Calculations on trigonal Sr3TeSe2 (P-3m1, #164) with r2SCAN+rVV10 yield a number of 5s electrons per tellurium atom in filled states of 1.8, a Te 5s-band center vs. VBM (occupied states) of -9.62 eV, a number of 5p electrons per tellurium atom in filled states of 5.4, a Te 5p-band center vs. VBM (occupied states) of -1.18 eV, a number of 4p electrons per selenium atom in filled states of 5.5 and a Se 4p-band center vs. VBM (occupied states) of -1.69 eV.
With DFT-r2SCAN, we obtain for rhombohedral CrV3 (R-3m, #166) a number of 3d electrons per vanadium atom in filled states of 4.0, an occupied V 3d band center relative to the Fermi level of -1.47 eV, a number of 3d electrons per chromium atom in filled states of 5.2 and an occupied Cr 3d band center relative to the Fermi level of -1.75 eV.
With DFT-r2SCAN, we obtain for C36 Laves phase Co2Ta a number of 5d electrons per tantalum atom in filled states of 4.2, an occupied Ta 5d band center relative to the Fermi level of -2.51 eV, a number of 3d electrons per cobalt atom in filled states of 7.7 and an occupied Co 3d band center relative to the Fermi level of -2.78 eV.
Calculations on orthorhombic dilead trioxide (Pb2O3) (Cmcm, #63) with r2SCAN+rVV10 yield a number of 6s electrons per lead atom in filled states of 1.4, a Pb 6s-band center vs. VBM (occupied states) of -6.32 eV, a number of 6p electrons per lead atom in filled states of 0.9, a Pb 6p-band center vs. VBM (occupied states) of -3.36 eV, a number of 2p electrons per oxygen atom in filled states of 4.9 and an O 2p-band center vs. VBM (occupied states) of -2.39 eV.
Calculations on Ca2Ir2Ga3Sn (Cm) with DFT-r2SCAN yield a number of 5s electrons per tin atom in filled states of 1.4, an occupied Sn 5s band center relative to the Fermi level of -7.66 eV, a number of 5p electrons per tin atom in filled states of 2.9 and an occupied Sn 5p band center relative to the Fermi level of -3.20 eV.
With r2SCAN+rVV10, we obtain for monoclinic PaNiCsSe3 (P21/m, #11) a number of 5p electrons per cesium atom in filled states of 6.0, an occupied Cs 5p band center relative to the Fermi level of -9.61 eV, a number of 3d electrons per nickel atom in filled states of 8.8, an occupied Ni 3d band center relative to the Fermi level of -1.58 eV, a number of 6d electrons per protactinium atom in filled states of 2.9 and a number of 5f electrons per protactinium atom in filled states of 1.7.
Calculations on YMn3Al4O12 (Im-3) with r2SCAN+U yield a number of 2p electrons per oxygen atom in filled states of 5.1 and an O 2p-band center vs. VBM (occupied states) of -2.70 eV.
Calculations on tetragonal Bi2In6Ba (P4/mmm, #123) with r2SCAN+rVV10 yield a number of 6s electrons per bismuth atom in filled states of 1.8, an occupied Bi 6s band center relative to the Fermi level of -10.90 eV, a number of 6p electrons per bismuth atom in filled states of 3.7 and an occupied Bi 6p band center relative to the Fermi level of -2.52 eV.
Calculations on monoclinic RbV2P3O12 (C2, #5) with r2SCAN+U yield a number of 2p electrons per oxygen atom in filled states of 5.0 and an O 2p-band center vs. VBM (occupied states) of -3.89 eV.
Calculations on orthorhombic KBr·H2O (Pmma, #51) with r2SCAN+rVV10 yield a number of 4p electrons per bromine atom in filled states of 5.7 and a Br 4p-band center vs. VBM (occupied states) of -0.36 eV.
Calculations on Sr2GaTcO6 (Fm-3m) with DFT-r2SCAN yield a number of 2p electrons per oxygen atom in filled states of 5.1 and an occupied O 2p band center relative to the Fermi level of -3.74 eV.
With DFT-r2SCAN, we obtain for orthorhombic Ga5Rh2Mg (Immm, #71) a number of 4d electrons per rhodium atom in filled states of 8.5, an occupied Rh 4d band center relative to the Fermi level of -2.90 eV, a number of 4s electrons per gallium atom in filled states of 1.0, an occupied Ga 4s band center relative to the Fermi level of -6.76 eV, a number of 4p electrons per gallium atom in filled states of 2.1 and an occupied Ga 4p band center relative to the Fermi level of -4.18 eV.
Calculations on monoclinic Zn3Pd2Sr2 (C2/m, #12) with DFT-r2SCAN yield a number of 4d electrons per palladium atom in filled states of 9.7, an occupied Pd 4d band center relative to the Fermi level of -3.10 eV, a number of 3d electrons per zinc atom in filled states of 10 and an occupied Zn 3d band center relative to the Fermi level of -7.30 eV.
Calculations on monoclinic Sn3InSe6 (P21/m, #11) with r2SCAN+rVV10 yield a number of 5s electrons per indium atom in filled states of 1.2, an occupied In 5s band center relative to the Fermi level of -5.43 eV, a number of 5p electrons per indium atom in filled states of 1.5, a number of 5s electrons per tin atom in filled states of 1.5, an occupied Sn 5s band center relative to the Fermi level of -7.42 eV and a number of 5p electrons per tin atom in filled states of 2.0.
Calculations on tetragonal ZnRh5Mg2B2 (P4/mbm, #127) with DFT-r2SCAN yield a number of 4d electrons per rhodium atom in filled states of 8.5, an occupied Rh 4d band center relative to the Fermi level of -2.67 eV, a number of 3d electrons per zinc atom in filled states of 9.9, an occupied Zn 3d band center relative to the Fermi level of -6.99 eV, a number of 2p electrons per boron atom in filled states of 2.5 and an occupied B 2p band center relative to the Fermi level of -4.52 eV.
Calculations on monoclinic Mo5W2 (C2/m, #12) with DFT-r2SCAN yield a number of 5d electrons per tungsten atom in filled states of 4.8, an occupied W 5d band center relative to the Fermi level of -3.11 eV, a number of 4d electrons per molybdenum atom in filled states of 5.2 and an occupied Mo 4d band center relative to the Fermi level of -3.04 eV.
With DFT-r2SCAN, we obtain for Sr2AgGa2 (C2/m) a number of 4d electrons per silver atom in filled states of 9.8, an occupied Ag 4d band center relative to the Fermi level of -4.89 eV, a number of 4s electrons per gallium atom in filled states of 1.5, an occupied Ga 4s band center relative to the Fermi level of -5.96 eV, a number of 4p electrons per gallium atom in filled states of 2.9 and an occupied Ga 4p band center relative to the Fermi level of -1.53 eV.
With r2SCAN+rVV10, we obtain for triclinic CH5SeSBr3 (P1, #1) a number of 2p electrons per carbon atom in filled states of 3.4, a number of 1s electrons per hydrogen atom in filled states of 0.6, a H 1s-band center vs. VBM (occupied states) of -6.18 eV, a number of 4p electrons per selenium atom in filled states of 3.8, a Se 4p-band center vs. VBM (occupied states) of -3.30 eV and a number of 3p electrons per sulfur atom in filled states of 3.9.
Calculations on Rb3CuMn2Cl9 (C2/m) with r2SCAN+U yield a number of 4p electrons per rubidium atom in filled states of 6.0, a Rb 4p-band center vs. VBM (occupied states) of -9.32 eV, a number of 3d electrons per copper atom in filled states of 9.4, a Cu 3d-band center vs. VBM (occupied states) of -1.93 eV, a number of 3d electrons per manganese atom in filled states of 5.2 and a Mn 3d-band center vs. VBM (occupied states) of -3.11 eV.
With r2SCAN+rVV10, we obtain for C15H12BrClN2O3 (Cc) a number of 2p electrons per carbon atom in filled states of 2.6, a C 2p-band center vs. VBM (occupied states) of -5.11 eV, a number of 1s electrons per hydrogen atom in filled states of 0.6, a H 1s-band center vs. VBM (occupied states) of -6.07 eV, a number of 2p electrons per oxygen atom in filled states of 4.5 and an O 2p-band center vs. VBM (occupied states) of -4.27 eV.
Calculations on SrPtAuSn2 (P4/nmm) with DFT-r2SCAN yield a number of 5d electrons per platinum atom in filled states of 9.1, an occupied Pt 5d band center relative to the Fermi level of -3.63 eV, a number of 5d electrons per gold atom in filled states of 9.7, an occupied Au 5d band center relative to the Fermi level of -4.81 eV, a number of 5s electrons per tin atom in filled states of 1.6 and an occupied Sn 5s band center relative to the Fermi level of -7.64 eV.
With r2SCAN+rVV10, we obtain for orthorhombic Sn2CaO3 (Pnma, #62) a number of 5s electrons per tin atom in filled states of 1.5, a Sn 5s-band center vs. VBM (occupied states) of -4.60 eV, a number of 5p electrons per tin atom in filled states of 1.4, a Sn 5p-band center vs. VBM (occupied states) of -3.05 eV, a number of 2p electrons per oxygen atom in filled states of 5.1 and an O 2p-band center vs. VBM (occupied states) of -3.20 eV.
Calculations on tetragonal ZnCo2Mo (P4/mmm, #123) with DFT-r2SCAN yield a number of 4d electrons per molybdenum atom in filled states of 5.4, an occupied Mo 4d band center relative to the Fermi level of -2.85 eV, a number of 3d electrons per cobalt atom in filled states of 7.8, an occupied Co 3d band center relative to the Fermi level of -2.38 eV, a number of 3d electrons per zinc atom in filled states of 10 and an occupied Zn 3d band center relative to the Fermi level of -7.25 eV.
Calculations on Mo3SnN (Pm-3m) with DFT-r2SCAN yield a number of 4d electrons per molybdenum atom in filled states of 5.1, an occupied Mo 4d band center relative to the Fermi level of -2.93 eV, a number of 5s electrons per tin atom in filled states of 1.2, an occupied Sn 5s band center relative to the Fermi level of -9.17 eV, a number of 5p electrons per tin atom in filled states of 2.7 and an occupied Sn 5p band center relative to the Fermi level of -4.17 eV.